First-principles data

Crystal & Space group & Case & Functional & Remark & Result \\
\hline
germanium & - & (C_Ge–S_Ge) defect complex, at the measured lattice, charge +1, C3v symmetry, local vibrational mode: the highest of 2, 2-fold degenerate & r²SCAN & - & harmonic isotope shift ν(¹³C) − ν(¹²C) for substitution of the defect C atom -22.6 cm^-1 \\
gallium zinc oxide (amorphous, 1 Ga per 5 Zn) & - & Zn atom (bonded to 4 O; 3.98 Å from the defect) at an O vacancy (charge +2; the missing O was bonded to 1 Ga and 2 Zn; nearest metals Zn at 2.2 Å, Zn at 2.3 Å, Ga at 2.7 Å, Ga at 3.1 Å and Zn at 3.3 Å) & HSE06 on r2SCAN geometries & such values missed their lab check; a learned potential made the glass; includes a lasting rearrangement of the glass & ⁶⁷Zn NMR quadrupolar coupling parameter C_Q 27.2 MHz \\
Si-site Zn near the a-SiO2/a-InGaZnO4 interface & - & at a depth of 0.5 Å in amorphous SiO2 from interface 2, 4-fold coordinated by O & HSE06 & one site in one model; includes a wider rearrangement of the stack; not converged with the cell's size; this method missed its lab check; includes rebonding & vertical CTL (-1 → -2) referenced to the VBM of a-InGaZnO4 2.95 eV; E_rel (q: -1 → -2, after the vertical transition) 1.51 eV; vertical CTL (-2 → -1) referenced to the VBM of a-InGaZnO4 0.28 eV; E_rel (q: -2 → -1, after the vertical transition) 1.17 eV; mass-weighted displacement ΔQ between charge states -1 and -2 6.6 amu^½ Å \\
monoclinic zirconia & P21/c, #14 & (Ga_Zr–Si_Zr) defect complex, charge 0, spin 1/2, about C1 symmetry, nucleus: O with 4 Zr at 2.15 to 2.36 Å, 2.51 Å from the atom with the most spin & r2SCAN on HSE06 geometries & a lower, rearranged state exists; in a test radical the isotropic part was over 25% off the all-electron value & isotropic part of the ¹⁷O hyperfine tensor -15.1 MHz; uniaxial hyperfine constant b of the oxygen-17 nucleus (A∥ = a + 2b) -7.49 MHz \\
ferroelectric Pca2_1 Hf0.5Zr0.5O2(001) film sandwiched between Ti-terminated TiN(111) electrodes under short-circuit conditions & - & 8 cation planes thick, ordered alloy, rock-salt TiN strained to fit the film, abrupt single-domain model, polarization counted from cubic fluorite, with Ta in place of all the outermost cations and 1/2 O added for each outermost cation at its top interface, polarized away from the top interface & r2SCAN+rVV10 & not checked against measurements; the film became distorted at an interface & out-of-plane polarization ratio P_mid-film/P_bulk 83 % \\
polar Pca2_1 Hf0.5Zr0.5O2(111) slab between the (0001) faces of two ruthenium electrodes shorted together & - & 6 cation planes thick, ordered alloy, hcp Ru strained to fit the film, abrupt single-domain model, polarization counted from cubic fluorite, with Hf in place of all the outermost cations at its top interface, polarized away from the top interface & PBEsol with a finer k-mesh on r2SCAN+rVV10 geometries & the same calculation in HSE06 missed its lab check & n-type Schottky barrier with polarisation pointing away from the interface 1.49 eV; Schottky barrier for electrons ΦBn (P toward the contact) 1.75 eV; hole barrier height for polarization directed away from the interface 2.53 eV; Schottky barrier for holes ΦBp (P toward the contact) 2.27 eV \\
OH* dissociation to H* and O* on the Al-terminated NiAl(100) surface & - & - & optB88-vdW//rev-vdW-DF2 & not checked against measurements & ΔE_rxn (species adsorbed separately) -0.58 eV \\
clean Ir(111) surface & - & band of the umbrella of CH3 bonded to Al and Ir (one mode per cell) at the reacting site before the step Cl* + AlMe2* → AlMe2Cl (earlier: AlMe2Cl monomer dissociates at its bond to Cl), 1.0 nm² per periodic cell & r2SCAN+rVV10 & not checked against measurements & IIR per cell (E ⊥ surface) 0.3 km/mol \\